otherwise adsorbate-free β2(2×4) GaAs(001), reaction Al(CH3)2* → AlCH3* + CH3* (decomposition of an adsorbed fragment; the group's CH3 moves to a surface Ga atom that is two bonds from its site, and its Al atom bonds to a surface As atom that is bonded to its site) at a threefold atom at the trench's edge and the dimer atom that it bears (Ga-CH3 and As-Al(CH3)2), periodic surface cell, 2.55 nm² / r2SCAN+rVV10 (remark: the surface rearranged as it relaxed) / zero-point correction to the activation barrier: -0.01 eV / zero-point vibrational energy (ZPVE) correction to the reaction energy: 0.01 eV